First-principles data

Q: What does DFT-r2SCAN give for Sc-doped wurtzite ZnO with Sc on 8.33% of cation sites and charge-compensating vacancies on 4.17% of cation sites (fully relaxed, single Zn₄₂Sc₄O₄₈ SQS) (remark: not checked against measurements; functionals disagree widely)?
A: The electromechanical coupling kt² is 18.5 %.

Task: estimate the DFT (LDA) result for wurtzite ZnO co-doped with Na (8.33% of cation sites) and B (8.33% of cation sites) (fully relaxed, single Zn₄₀Na₄B₄O₄₈ SQS) (remark: not checked against measurements).
Answer: electromechanical coupling kt² 11.3 %

Q: What does DFT-HSE06 give for wurtzite ZnO with In on 8.33% of the cation sites and compensating vacancies on 4.17% of the cation sites (stress-free, one quasi-random Zn42In4O48 cell) (remark: not checked against measurements)?
A: The electromechanical coupling kt² is 20.7 %.

Q: What does DFT (LDA) give for wurtzite GaN co-doped with Ca (25% of cation sites) and Nb (12.5% of cation sites) (fully relaxed, single Ga₃₀Ca₁₂Nb₆N₄₈ SQS) (remark: not checked against measurements; functionals disagree widely)?
A: The electromechanical coupling kt² is 1.7 %.